[HSE06 hybrid DFT] InGaAlAs3 in C2, No. 5, arsenic-site antimony (next to 1 Al, 1 Ga and 2 In), 1 in 18: substitution energy = 0.7 eV
[r2SCAN meta-GGA] KLaSSe in R3m, No. 160: volume = 31 Å³/atom
[r2SCAN+rVV10] Mg5Sc3 in Cmmm, No. 65, scandium-site manganese (14-fold site), 1 in 12 (remark: doubtful): net spin moment of the cell = 2.595 μB
[DFT (PBEsol)] HfTi3Cr3N7 in R3m, No. 160: density of states within about 0.4 eV of the Fermi level = 0.457 states/eV per atom, spin polarisation near the Fermi level = 14.91 %, largest spin moment on one atom = 2.091 μB
[DFT (PBEsol)] ScNbP in Pnma, No. 62: density of states within about 0.4 eV of the Fermi level = 0.498 states/eV per atom
[r2SCAN meta-GGA] Au5Ag4Zn4 in P-1, No. 2, neutral missing silver atom, 26-atom cell, from the pure elements: defect formation energy = 0.5 eV
[r2SCAN meta-GGA] Sr2TiTaO6 in Fm-3m, La substituting for Sr, 1 in 8: density of states within about 0.4 eV of the Fermi level = 0.248 states/eV per atom
[HSE06 hybrid DFT] ScRh4Ga3 in R-3m, neutral Ga vacancy (14-fold site), 32-atom cell, from the pure elements (remark: doubtful: it includes the strain energy of another functional's geometry): defect formation energy = 2.4 eV
[r2SCAN+SOC] Zr2AuAl2 in P4/mbm, No. 127, (100) slab, 16.4 Å film (remark: doubtful: it includes the strain energy of another functional's geometry): surface energy = 1.9 J/m2
[r2SCAN meta-GGA] NbW8 in I4/mmm, No. 139: energy of formation = 0.0 eV/atom
[r2SCAN meta-GGA] RuCu4Al10 in I4/mmm, No. 139, aluminum-site germanium (site 1 of 3), 1 in 20: lattice constant a = 4.048 Å, lattice constant c = 29.21 Å, mean distance from the doped site to its 4 nearest neighbours = 2.474 Å, change in volume per atom = -0.056 %
[DFT (PBEsol)] YPd2Sn in P63/mmc, (10-10) surface, 3.9 Å film: work function = 3.7 eV
[DFT (PBEsol)] InGa5P3Sb3 in P1, No. 1, neutral antimony on the gallium site (site 5 of 5), 24-atom cell: calculated gap between filled and empty levels = 0.000 eV
[r2SCAN+D3(BJ)] WMoVSe6 in Cm, sheet, 1 layer: ionization energy = 5.5 eV
[PET-MAD-S 1.6 (machine-learned potential)] Cu7Ge in Immm, No. 71: volume = 12 Å³/atom
[HSE06 hybrid DFT] Pt2Pd4B in Fddd, No. 70, neutral missing boron atom, 28-atom cell, from the pure elements (remark: doubtful: it includes the strain energy of another functional's geometry): defect formation energy = 2.2 eV
[TM] CeMnNi4 in F-43m, Er substituting for Ce, 1 in 4: density of states within about 0.4 eV of the Fermi level = 0.964 states/eV per atom, spin polarisation near the Fermi level = -41.86 %, net spin moment of the cell = 22.95 μB, largest spin moment on one atom = 3.827 μB
[SG4] NbVMo3 in Cmcm, No. 63, (001) slab, 8.8 Å film (remark: doubtful: it includes the strain energy of another functional's geometry): surface energy = 3.0 J/m2
[MACE-MPA-0 (machine-learned potential)] NaAg2InCl6 in R3, No. 146: elastic constant C44 = 4.77 GPa, Poisson's ratio (Hill average) = 0.391
[DFT (PBEsol)] Sc2CSe in R3m, No. 160, (11-20) slab, 5.6 Å film: ionization energy = 3.6 eV
[rev-vdW-DF2] LaRh3 in C2/m: density of states within about 0.4 eV of the Fermi level = 1.011 states/eV per atom
[AM05] Ba3Sr3AgZn2 in P31m, No. 157, zinc-site gallium, 1 in 6 (remark: doubtful: it includes the strain energy of another functional's geometry): substitution energy = -0.9 eV
[SG4] SnBiSbTe4 in P2/m, No. 10: mean electron mass = 0.11 m_e
[MACE-MPA-0 (machine-learned potential)] Pd3PtNi4Ge2Ti2 in I4mm, No. 107 (remark: doubtful: the cell and its end members may not have kept one structure): energy of mixing from Pd2Ni2GeTi and Pt2Ni2GeTi in the P4mm structure = -20.30 meV/atom